[r²SCAN] amorphous In-Zn mixed oxide with a molar In-to-Zn ratio of 5:1, O atom (bonded to 4 In; 2.78 Å from the defect) at an O vacancy holding two H (charge +2; as one H on metal and a hydroxyl; the missing O was bonded to 3 In; nearest metals In at 2.0 Å, In at 2.1 Å, In at 2.3 Å, Zn at 3.4 Å and In at 3.6 Å) (remark: such values missed their lab check; a learned potential made the glass): ¹⁷O quadrupolar coupling constant C_Q = -2.57 MHz, electric field gradient asymmetry parameter = 0.39
[r²SCAN] aluminum nitride [#186], interstitial O at the threading screw (c-type) dislocation, [0001] Burgers vector, [0001] line, energetically preferred core among those found, defect–defect distance along the line 10.0 Å: O nearest-neighbour distance at the dislocation core (q = 0) = 1.74 Å, Löwdin Q(O), core site, charge state 0 = -0.83 e, distance from the dislocation core center to the most stable site, q = 0 = 0.9 Å, excess Voronoi volume of its most stable site in the clean dislocation core, for charge state 0 = 0.6 %
[HSE06 on r2SCAN+rVV10 geometries] beryllium-doped ZnO, hexagonal BN-like polymorph with planarity enforced, 8.33% cation-site doping, in-plane lattice fixed to that of wurtzite (0001) at +2% biaxial strain, one Zn44Be4O48 special quasirandom structure (remark: not checked against measurements): ΔE vs. wurtzite film = 188.6 meV per formula unit
[r2SCAN on r2SCAN+rVV10 geometries] free-standing wz-AlN(0001) (bulk space group P6_3mc, thickness of 7 cation layers), 2×2 cell of 33 Å², terminated by 3 OH⁻ (positive face) and 3 H⁺ (negative face), with 1 Al replaced by Lu in the surface cation layer at the positive face (remark: not checked against measurements; includes a lasting rearrangement of the host; sensitive to the arrangement of H): vacuum-level step change ΔΔE_vac (doped minus undoped, positive minus negative side of the polarisation) = -0.24 eV
[harmonic transition-state theory on rev-vdW-DF2] Ni(CH2CHCH2)2* + H* → Ni(CH2CHCH2)* + CH3CHCH2* on Al-terminated Ni2Al3(10-11) (remark: this method missed its lab check on barriers; a lower path, on which other bonds change too, may exist; an earlier saddle may be higher): log₁₀(k1/s⁻¹), forward step, per site with θ = 1 for each adsorbed reactant, T = 200 °C = -1.1, log₁₀(k1/s⁻¹), forward step, per site with θ = 1 for each adsorbed reactant, T = 300 °C = 1.3, log₁₀(k1/s⁻¹), forward step, per site with θ = 1 for each adsorbed reactant, T = 400 °C = 3.0, log10(k_rev/s⁻¹) at 300 °C, per site at unit coverages = -4.5
[transition-state theory on RPBE with PBEsol's prefactor] Ta/Rh(111) (single adatom, 1.5% biaxial compression) (remark: not checked against measurements): Γ_hop per path in the easiest direction at 25 °C = 1.4e+06 s⁻¹, Γ_hop per path in the easiest direction at 100 °C = 2.5e+07 s⁻¹, Γ_hop per path in the easiest direction at 250 °C = 6.6e+08 s⁻¹, Γ_hop per path in the easiest direction at 400 °C = 4.1e+09 s⁻¹
[HSE06 on r2SCAN geometries] BP (F-43m) with C on 3.12% of the B sites (1.3×10²¹ cm⁻³), periodic array of neutral dopants, at the undoped r2SCAN lattice, no spin-orbit coupling (remark: not checked against measurements): spectral weight of the band crossing EF after unfolding = 61 %, fraction of the band's weight on carbon at the Fermi surface = 7.5 %, Fermi-surface band character from the original atom on the dopant site, before substitution = 1.2 %
[HSE] interstitial H near the Al2O3/Ge(001) interface, 0.3 Å into the Ge from interface 2, the lower (001) face of Ge against Al2O3, bonded to 1 O at charge +1, bonded to 1 O at charge -1 (remark: one site in one model; its rebonding leaves an atom further out short of a bond; the H stays a proton, with its electrons on the stack's own atoms; its depth differs with its charge; this method missed its lab check): defect effective U parameter centered on charge state 0 = -3.76 eV
[LDA on PBEsol geometries] titanium monosilicide [#62], chemical (antisite) disorder, degree of long-range order 0.75 on a scale from 0 (random) to 1 (ordered), ferromagnetic initial guess (remark: the lattice partly rebuilt itself on relaxing; a cell changed shape, which a film might not allow; relaxed without spin): average local moment magnitude = 0.00 Bohr magnetons, maximum magnitude of the on-site magnetic moment = 0.00 Bohr magnetons
[GGA-PBEsol] zb-BeO:Mg with Mg on 8.33% of cation sites, 0 GPa, Be44Mg4O48 quasirandom supercell, single configuration (remark: not checked against measurements): ΔE relative to wurtzite = 20.9 meV per formula unit
[r2SCAN with HSE06 band edges] ceria (CeO2) [Fm-3m], Pb on Ce's site, in the growth that favours it most, with chemical potentials relative to the elements of -1.39 eV for Pb and -8.97 eV for Ce (remark: not converged with the cell's size; not checked against measurements): defect formation energy ΔHD,q (q = +4, EF = EV) = -0.87 eV
[PBEsol on rescaled r2SCAN geometries] Pd2Al3 [P-3m1], free-standing 0.63 nm diameter [0001] nanowire, 10 atoms per repeat, as Al6Pd4: Fermi-level density of states D(EF) after broadening (EF lying in the energy gap) = 0.0129 states/(eV atom)